DFT results

compound  space group  system  method  remark  result
MgZn$_5$S$_6$  C222  -  GGA-PBEsol  -  shear sound speed (polycrystalline) 2.818 km s⁻¹; Debye temperature from elastic constants 347.7 K
KInCl$_3$  R-3  -  LDA  -  average volume per atom 28.3 Å³/atom
CaNiO  P4$_2$/mmc  -  r²SCAN  -  B$_0$ 105 GPa
PdPt$_3$Si$_4$  P-1  uniaxial strain ∥ [100]: -4.5%  vdW-DF3-opt1  -  calculated bandgap energy 0.00 eV
Pb$_2$Ti$_2$O$_5$  P4/mmm  -  HSE  -  average volume per atom 13.9 Å³/atom
Y$_2$ZnSnO$_6$  C2/m  under an applied pressure of 7.5 GPa  TASK  -  onset of the high-absorption region (α ≥ 10/μm) 6.272 eV; power reflection coefficient at 589 nm 9.781 %; refractive index at a wavelength of 589 nm 1.910; extinction coefficient k at 589 nm 0.000; refractive index at a wavelength of 193 nm 2.471; extinction coefficient k at 193 nm 0.207
CaNi$_3$Si$_2$  P6/mmm  -  BLYP  -  average DOS within approximately ±0.2 eV of the Fermi level 0.656 states/eV per atom; G$_H$ 61.85 GPa; E$_{VRH}$ 158.0 GPa; elastic stiffness constant C$_{11}$ 171.1 GPa; elastic stiffness constant C$_{12}$ 62.35 GPa; elastic stiffness constant C$_{13}$ 92.62 GPa
SnAsSe  Pnna  -  LDA  doubtful  electron effective mass m* 0.35 m₀
MoMnCo$_6$  P-6m2  -  MACE-MPA-0 (machine-learned potential)  -  G$_H$ 99.66 GPa; E$_{VRH}$ 252.5 GPa; elastic stiffness constant C$_{11}$ 324.2 GPa; elastic stiffness constant C$_{12}$ 117.4 GPa; elastic stiffness constant C$_{13}$ 94.09 GPa; elastic stiffness constant C$_{33}$ 365.2 GPa
Ba$_2$HfGeO$_6$  P4/mmm  -  SevenNet-0 (machine-learned potential)  without LO-TO splitting  highest optical phonon frequency at Γ 695 cm-1
Fe6AlGe  P4/mmm  -  WC  -  average DOS within approximately ±0.2 eV of the Fermi level 0.523 states/eV per atom; spin polarization around the Fermi energy -61.00 %; largest single-site spin moment (m$_{max}$) 2.325 μ_B
CdHgSSe  P3m1  -2.4% biaxial strain in the (0001) plane  GGA-PBEsol  -  lowest optical-branch frequency at the BZ center (negative for an imaginary mode) 26.30 cm-1